DFT results

## TiTaW2Mo4 in P4/mmm
r²SCAN results
density of electronic states g(E) within roughly 0.2 eV on either side of the Fermi level: 0.552 states/eV per atom

## monoclinic ScNbNi2 in Pm, No. 6, [001] axis strained uniaxially by +3%
r²SCAN results
density of electronic states g(E) within roughly 0.2 eV on either side of the Fermi level: 0.657 states/eV per atom
average Fermi velocity: 2.231 10⁵ m/s

## hexagonal SbAsP2Cl2 in P-6m2, No. 187
GGA-PBE results
density of electronic states g(E) within roughly 0.2 eV on either side of the Fermi level: 0.545 states/eV per atom

## tetragonal ordered Ba0.5Sr0.5NbO3 in P4/mmm, No. 123, at 10 GPa
GGA-PBEsol results
density of electronic states g(E) within roughly 0.2 eV on either side of the Fermi level: 0.233 states/eV per atom

## L12 Ni3Fe in Pm-3m
PW91 results
density of electronic states g(E) within roughly 0.2 eV on either side of the Fermi level: 0.731 states/eV per atom
spin polarization around the Fermi energy: -58.38 %
maximum atom-resolved spin moment: 2.818 Bohr magnetons
measured: ordered moment = 2.97 μB (Cu3Au type (L1_2), for Fe, 298 K, neutron diffraction and magnetization)

## Sr2TiTaO6 in P4/mmm
SCAN results
density of electronic states g(E) within roughly 0.2 eV on either side of the Fermi level: 0.204 states/eV per atom

## cubic MgAg2Sc in Fm-3m, No. 225
vdW-DF-C09 results
density of electronic states g(E) within roughly 0.2 eV on either side of the Fermi level: 0.680 states/eV per atom
average Fermi velocity: 5.143 10⁵ m/s
Voigt–Reuss–Hill shear modulus: 35.26 GPa
VRH Young's modulus: 93.22 GPa
elastic constant C11: 112.8 GPa
elastic constant C12: 74.32 GPa

## orthorhombic ordered WGe0.5Si1.5 in Amm2, No. 38, (001) plane strained biaxially by +0.8%
GGA-PBEsol results
density of electronic states g(E) within roughly 0.2 eV on either side of the Fermi level: 0.111 states/eV per atom
energy relative to the unstrained structure: 2.606 meV/atom
half-trace of the in-plane stress tensor (compression negative): 3.905 GPa

## orthorhombic FeCoMnNi in Pmmm, No. 47
GGA-PBEsol results
remark: not the ground state
density of electronic states g(E) within roughly 0.2 eV on either side of the Fermi level: 1.417 states/eV per atom
average Fermi velocity: 2.509 10⁵ m/s
spin polarization around the Fermi energy: 36.89 %
maximum atom-resolved spin moment: 1.778 Bohr magnetons

## monoclinic YNbPdZn in Pm, No. 6, cell parameters taken from YNbNiZn
GGA-PBE results
density of electronic states g(E) within roughly 0.2 eV on either side of the Fermi level: 0.946 states/eV per atom
average Fermi velocity: 1.903 10⁵ m/s

## tetragonal PbHgSSe in P4/mmm, No. 123
rSCAN results
density of electronic states g(E) within roughly 0.2 eV on either side of the Fermi level: 0.208 states/eV per atom
average Fermi velocity: 7.322 10⁵ m/s

## cubic ordered InSe0.75S0.25 in Pm-3m, No. 221, [111] axis strained uniaxially by -1.5%
GGA-PBEsol results
density of electronic states g(E) within roughly 0.2 eV on either side of the Fermi level: 0.502 states/eV per atom
energy relative to the unstrained structure: 0.342 meV/atom
stress along the uniaxial loading direction (positive for tension): -0.411 GPa

## monoclinic Pb2SiC in Cm, No. 8
TPSS results
density of electronic states g(E) within roughly 0.2 eV on either side of the Fermi level: 0.372 states/eV per atom

## InAs in P4/mmm, on the lattice of InSb
GGA-PBEsol results
density of electronic states g(E) within roughly 0.2 eV on either side of the Fermi level: 0.547 states/eV per atom

## tetragonal FeCo2Pt2 in I4/mmm, No. 139, cell parameters taken from FeCo2Ni2
GGA-PBEsol results
density of electronic states g(E) within roughly 0.2 eV on either side of the Fermi level: 1.569 states/eV per atom
spin polarization around the Fermi energy: 2.17 %
maximum atom-resolved spin moment: 1.734 Bohr magnetons

## hexagonal FeNiGe in P63/mmc, No. 194
TPSS results
density of electronic states g(E) within roughly 0.2 eV on either side of the Fermi level: 0.972 states/eV per atom
spin polarization around the Fermi energy: -58.94 %
maximum atom-resolved spin moment: 2.430 Bohr magnetons

## tetragonal La2PbHfO6 in P4/mmm, No. 123
GGA-PBEsol results
remark: doubtful
density of electronic states g(E) within roughly 0.2 eV on either side of the Fermi level: 0.616 states/eV per atom

## Pd3Bi2CuSn2 in Pmm2
GGA-PBEsol results
density of electronic states g(E) within roughly 0.2 eV on either side of the Fermi level: 0.456 states/eV per atom

## trigonal Cu2ZrP2 in P-3m1, No. 164, [0001] axis strained uniaxially by +2.4%
GGA-PBEsol results
density of electronic states g(E) within roughly 0.2 eV on either side of the Fermi level: 0.159 states/eV per atom
energy relative to the unstrained structure: 4.976 meV/atom

## monoclinic Fe2Pt2PdNi in Cm, No. 8, +3.6% strain along [100], no Poisson relaxation
DFT-LDA results
density of electronic states g(E) within roughly 0.2 eV on either side of the Fermi level: 0.966 states/eV per atom
spin polarization around the Fermi energy: -48.83 %
maximum atom-resolved spin moment: 2.842 Bohr magnetons
energy relative to the unstrained structure: 17.31 meV/atom
stress along the uniaxial loading direction (positive for tension): 11.52 GPa

## cubic AuGa3 in Pm-3n, No. 223
GGA-PBEsol results
remark: doubtful
density of electronic states g(E) within roughly 0.2 eV on either side of the Fermi level: 0.414 states/eV per atom

## rhombohedral ordered Ta0.5Nb0.5Si in R-3m, No. 166
GGA-PBEsol results
density of electronic states g(E) within roughly 0.2 eV on either side of the Fermi level: 0.635 states/eV per atom
average Fermi velocity: 5.019 10⁵ m/s

## tetragonal ordered Sn0.5Ge0.5 in I-4m2, No. 119
LDA (VWN) results
density of electronic states g(E) within roughly 0.2 eV on either side of the Fermi level: 0.434 states/eV per atom
average Fermi velocity: 12.44 10⁵ m/s

## hexagonal Au2AlBC2 in P-6m2, No. 187
GGA-PBEsol results
density of electronic states g(E) within roughly 0.2 eV on either side of the Fermi level: 0.268 states/eV per atom